Calculated properties

formula; case; method; remark; log₁₀(k/s⁻¹) for barrier crossing at 100 °C; log₁₀(k/s⁻¹) for barrier crossing at 200 °C; log₁₀(k/s⁻¹) for barrier crossing at 300 °C; log₁₀(k/s⁻¹) for barrier crossing at 400 °C
amorphous SiO2 with a surface OH density of 4.1 nm⁻²; "reaction O-H* + O-BF2* → (O)2BF* + HF (later ligand exchange; following O-H* + BF3 → O-BF2* + HF; the grafted B is bonded to one O and one OH of the surface), simulation box cross-sectional area: 1.45 nm2"; transition-state theory on HSE06-D3(BJ)//r²SCAN+rVV10; "r2SCAN+rVV10 missed its lab check on barriers; one patch of a glass that a learned potential made"; -1.4; 1.5; 3.3; 4.7